At the BEEF-vdW on rev-vdW-DF2 geometries level, an ordered monolayer of the carboxylic acid C5H10O2 (R-COOH → RCOO* + H*, R = butyl, H* on a surface anion) on bare anatase TiO2(101) (5.17 molecules per nm², 2 per cell) (remark: not checked against measurements; protons moved, so the layer isn't quite the equation's product) shows an energy of reaction per attached molecule starting from the unfunctionalised substrate and the gas (negative if downhill) of -1.10 eV.
At the BEEF-vdW on rev-vdW-DF2 geometries level, an ordered monolayer of the phosphonic acid C18H39O3P (R-PO(OH)2 → RPO3H* + H*, R = octadecyl, H* on a surface anion) on Al2O3(0001) (α phase, clean surface) (3.41 molecules per nm², 2 per cell) (remark: not checked against measurements; protons moved, so the layer isn't quite the equation's product; includes a rearrangement of the surface) shows an energy of reaction per attached molecule starting from the unfunctionalised substrate and the gas (negative if downhill) of -4.49 eV.
According to rev-vdW-DF2, an ordered monolayer of the thiol C10H5F17S (R-SH → RS* + ½ H2, R = 1H,1H,2H,2H-perfluorodecyl) on bare TiN(100) (3.74 molecules per nm², 2 per cell) (remark: not checked against measurements) has an energy of reaction per attached molecule starting from the unfunctionalised substrate and the gas (negative if downhill) of -1.77 eV, a grafting energy per unit area from the vapour onto the ungrafted surface (negative = favourable) of -6.6 eV/nm² and a substrate workfunction (WF) before SAM deposition of 3.18 eV.
At the BEEF-vdW on rev-vdW-DF2 geometries level, an ordered monolayer of the thiol C18H38S (R-SH → RS* + H*, R = octadecyl, H* on a surface anion) on bare rutile SnO2(110) (3.11 molecules per nm², 2 per cell) (remark: not checked against measurements; sensitive to the slab's thickness) shows an energy of reaction per attached molecule starting from the unfunctionalised substrate and the gas (negative if downhill) of -2.40 eV.